Within r²SCAN, Te on P's site at the In core of the 90° Shockley partial in InP in F-43m (Burgers vector 1/6⟨112⟩, line along ⟨110⟩, glide plane (111), core structure: glide set, with the double-period reconstruction, one defect per 16.7 Å of line) is found to have a nearest-neighbor distance of Te in bulk, q = +1 of 2.86 Å and a Löwdin partial charge of Te in the bulk for the +1 charge state of 0.07 e.